Computed values

r²SCAN-D4//ωB97X-D3(BJ) predicts that the gas-phase dissociative electron attachment e⁻ + ZrMeF2 → ZrF2 + CH3⁻ (remark: not checked against measurements; a ground state's spin is unsure) has a thermochemical threshold energy at 0 K of 3.16 eV.

HSE06 + one-dimensional multiphonon theory predicts that Re on Ge's site in diamond-cubic Ge (space group Fd-3m) (net spin 1 μB at charge 0 and 0 μB at charge -1) (remark: from an extrapolated curve; other routes probably dominate; such values missed their lab check badly, and real capture can be far faster) has a direct multiphonon capture cross-section at 300 K (hole capture at charge -1) of 3.5e-19 cm², a direct multiphonon capture cross-section at 150 K (hole capture at charge -1) of 4.8e-19 cm², a direct multiphonon capture cross-section at 450 K (hole capture at charge -1) of 2.7e-19 cm², a direct multiphonon capture coefficient at 300 K (hole capture at charge -1) of 6.5e-12 cm³/s and an activation energy of the capture cross-section near 300 K (hole capture at charge -1) of -0.01 eV.

LAK ΔSCF on r²SCAN geometries gives a W atom (bonded to 1 O at 2.00 Å and 9 W at 2.65 to 3.32 Å; in the electrode's outer plane that the polarization points away from) in a stack of orthorhombic Hf0.5Zr0.5O2 film between (001)-oriented tungsten electrodes (remark: atoms' shifts narrowly missed their lab check; one small model of the interface) a core-level W 4f7/2 binding energy (from the Fermi level, calibrated to one measured line) of 30.98 eV and a core-level W 4f binding-energy shift (relative to the mean line inside the electrode) of -0.03 eV.

r²SCAN+rVV10//rev-vdW-DF2 gives the reaction CH3CH(CH3)CH3* → CH3C(CH3)CH3* + H* on Ru(0001) (remark: the same calculation in rev-vdW-DF2 missed its lab check) an activation barrier from the adsorbed reactant of 0.74 eV and an energy of the transition state relative to the gas-phase reactant of 0.06 eV.

transition-state theory on r²SCAN+rVV10 predicts that the reaction O-SiHCl2* + NH2 → O-SiCl2* + NH3 (hydrogen abstraction by a radical; following O-H* + SiHCl3 → O-SiHCl2* + HCl; the grafted Si is bonded to one O of the surface) on α-cristobalite SiO2(101) with 4.9 single silanols per nm² (1.63 nm² cell) (remark: not checked against measurements; depends by tenths of an eV on whether the radical is hydrogen-bonded; depends on whether the radical takes a hydrogen bond) has a log10 of the rate of crossing the barrier in s⁻¹ (from the gas at 1 Torr, per free site, 100 °C) of 3.0, a log10 of the rate of crossing the barrier in s⁻¹ (from the gas at 1 Torr, per free site, 200 °C) of 3.2, a log10 of the rate of crossing the barrier in s⁻¹ (from the gas at 1 Torr, per free site, 300 °C) of 3.3 and a log10 of the rate of crossing the barrier in s⁻¹ (from the gas at 1 Torr, per free site, 400 °C) of 3.4.

PBE0-D3(BJ)/SMD//B3LYP-D4 predicts that H3PO4-mediated Si–N bond cleavage in the SiF3-NHSiH3 cluster model of SiN_x in water (with 3 extra explicit water molecules and 1 M etchant, via an associative route) (remark: this method missed its lab check; the change with temperature is unreliable; ωB97M-V's Si-N barriers are far below those from measured etch rates) has a log10 of the Eyring rate per bond in s⁻¹ (80 °C, 1 mol/L of etchant) of 6.6 and a log10 of the Eyring rate per bond in s⁻¹ (160 °C, 1 mol/L of etchant) of 5.8.

rev-vdW-DF2 predicts that CH3CCHC* → CH2CCHC* + H* on Ni/Si-terminated NiSi(111) (remark: not checked against measurements) has a reaction energy (each species adsorbed separately) of 0.15 eV.

transition-state theory on HSE06-D3(BJ)//r²SCAN+rVV10 predicts that MoO2Cl2 adsorbed on a full inhibitor layer of 1,2,4-triazole (bound by triazole + OH* → C2H2N3* + H2O; 2.7 per nm²) on amorphous Al2O3 with 7.2 OH per 100 Å² of surface (1.11 nm² supercell) (remark: not checked against measurements; one patch of a glass that a learned potential made; the slab has a lower form; with estimated vibrations) has a Arrhenius activation energy of molecular desorption (400 °C) of 1.25 eV, a log10 of the rate constant of molecular desorption in s⁻¹ (250 °C) of 5.3, a log10 of the rate constant of molecular desorption in s⁻¹ (400 °C) of 8.0 and a log10 of the rate constant of molecular desorption in s⁻¹ (550 °C) of 9.6.

DD-PBE0 predicts that interstitial H in amorphous InGaZnO4 (cooled at 270 K/ps) (remark: a learned potential made the glass; leaves out levels buried in the valence band) has a standard deviation over sites of the filled Kohn-Sham level of H (charge -1) of 0.22 eV.

scalar-relativistic r²SCAN predicts that an isolated Si⁰–Re⁰ atom pair (most stable electronic state found within the spin-unrestricted approach) has an expectation value of S² (1.2 Å apart) of 0.87, an expectation value of S² (1.3 Å apart) of 3.77, an expectation value of S² (1.4 Å apart) of 3.77, an expectation value of S² (1.5 Å apart) of 3.78, an expectation value of S² (1.6 Å apart) of 3.78 and an expectation value of S² (1.8 Å apart) of 3.79.

rev-vdW-DF2 predicts that layer of P adatoms on the (211) surface of Rh (surface cell area 1.07 nm²) (remark: the surface itself rearranges) has a mean formation energy per adsorbate (16.9 per nm², against PH3(g) and H2(g)) of -1.24 eV.

PBEsol on r²SCAN+rVV10 geometries predicts that an M-phase (P21/c) ZrO2 (-111) film with 6 layers of metal ions and vacuum on both sides (bare, doped with 1 La for Zr and 1 interstitial H per 44 Å² cell, dopants in the middle layers) (remark: not checked against measurements) has a solution energy (taking up hexagonal La2O3 and H2O and giving off monoclinic ZrO2) of 0.672 eV per La and a magnitude of the change on doping in the vacuum-level step of 0.54 eV.